mBEEF gives a two-dimensional structure of InSb2Se (remark: doubtful) a work function Φ of 5.69 eV. rVV10 gives a sheet of TaSe2 (two layers, parallel, Se over a deeper Se) a work function Φ of 4.84 eV. r2SCAN+rVV10+SOC gives a sheet of Mn2SSe2 (two layers, parallel, Se over Se) a work function Φ of 5.69 eV. LDA predicts that a two-dimensional structure of Ni3GeTe2 (two layers, parallel, Te over Ge) has a work function Φ of 4.51 eV. HSE12s predicts that a sheet of TaNbCSe2 (remark: doubtful) has a work function Φ of 5.23 eV. LDA gives a two-dimensional structure of Ni2AsSe2 (two layers, turned 180°, Se over As) a work function Φ of 5.39 eV. rVV10 predicts that a sheet of SnZnS2 (two layers, turned 180°, S over a hollow) (remark: doubtful) has a work function Φ of 3.41 eV. HSE06+D3(BJ) predicts that a two-dimensional structure of Ni3GaTe2 (two layers, turned 180°, Te over Ni) has a work function Φ of 4.51 eV. r²SCAN predicts that a sheet of WSTe (two layers, parallel, S over Te) (remark: doubtful) has a work function Φ of 3.07 eV. HSEsol gives a two-dimensional structure of CoSe (two layers, turned 180°, Se over Co) (remark: doubtful) a work function Φ of 4.69 eV. mTASK gives a sheet of MnSeTe (remark: doubtful) a work function Φ of 4.58 eV. LDA predicts that a two-dimensional structure of TaS2 (two layers, parallel, S over S) has a work function Φ of 6.26 eV. r²SCAN gives a sheet of HfBiTe (two layers, turned 180°, Te over Hf) a work function Φ of 4.70 eV. HSE06+D3(BJ) gives a sheet of SnAsSe3 (two layers, turned 180°, Se over Se) a work function Φ of 5.18 eV. LDA gives a two-dimensional structure of PbZnSe2 (two layers, parallel, Se over Se) (remark: doubtful) a work function Φ of 2.89 eV. TM gives a two-dimensional structure of Ni2SnTe2 (two layers, turned 180°, Te over Ni) a work function Φ of 4.88 eV. rVV10 predicts that a two-dimensional structure of ErHCl (two layers, parallel, Cl over H) has a work function Φ of 4.52 eV. r2SCAN+D3(BJ) gives a sheet of ZnSnO3 (two layers, parallel, O over Zn) (remark: doubtful) a work function Φ of 5.33 eV. r2SCAN+rVV10 predicts that a two-dimensional structure of PbSnSe2 (two layers, turned 180°, Pb over a deeper Se) (remark: doubtful) has a work function Φ of 5.43 eV. PBEsol+D3 gives a two-dimensional structure of SnHgSe2 (two layers, turned 180°, Se over Sn) (remark: doubtful) a work function Φ of 4.34 eV. LDA gives a two-dimensional structure of Ta2CSeTe (two layers, parallel, Te over Ta) (remark: doubtful) a work function Φ of 5.24 eV. vdW-DF2 gives a two-dimensional structure of NiTe (two layers, turned 180°, Te over Ni) (remark: doubtful) a work function Φ of 5.00 eV. rSCAN gives a two-dimensional structure of ordered Sn0.5Ge0.5Te (two layers, turned 180°, Sn over a deeper Te) (remark: doubtful) a work function Φ of 4.88 eV. r2SCAN+D4 predicts that a two-dimensional structure of In2O (remark: doubtful) has a work function Φ of 4.16 eV.